We ran DFT-PBEsol on Ga2 Mg3 Rh1 [Immm] (+2% strain applied along the [100] axis) and found that its cell volume per atom is 17.8 Å^3/atom.